Tb3MgCd2 (space group Cmmm)
functional: DFT (r2SCAN)
K_0: 54 GPa

Pb5Zr2Ti3O15 (space group Cmm2)
functional: DFT (r2SCAN)
K_0: 102 GPa

ZrAgZn (space group I4mm)
functional: DFT (r2SCAN)
K_0: 106 GPa

Ta4Ga2C (space group C2/m)
functional: DFT (r2SCAN)
K_0: 194 GPa

Sr2Sn3O8 (space group C2/m)
functional: DFT (r2SCAN)
K_0: 114 GPa

ZrGeTe4 (space group Cmc21)
functional: r2SCAN+rVV10
K_0: 28 GPa

Fe3Rh (space group P4/mmm)
functional: DFT (r2SCAN)
K_0: 203 GPa

Mg3Rh4B2 (space group P2/m)
functional: DFT (r2SCAN)
K_0: 139 GPa

ScCu4Si2 (space group P42/mnm)
functional: DFT (r2SCAN)
K_0: 139 GPa

rock-salt BaTe (space group Fm-3m)
functional: DFT (r2SCAN)
K_0: 31 GPa
observed: bulk modulus 29.4 GPa (high-pressure x-ray diffraction)

Y3IrGa3 (space group Cmcm)
functional: DFT (r2SCAN)
K_0: 94 GPa

CaTa2Ru3 (space group P4/mmm)
functional: DFT (r2SCAN)
K_0: 152 GPa

NbNi4P2 (space group P42/mnm)
functional: DFT (r2SCAN)
K_0: 230 GPa

UIr2Si2 (space group I4/mmm)
functional: DFT (r2SCAN)
K_0: 187 GPa

MnP2O6 (space group C2/c)
functional: r2SCAN+U
K_0: 77 GPa

Li2BiNi3O8 (space group P4332)
functional: r2SCAN+U
K_0: 119 GPa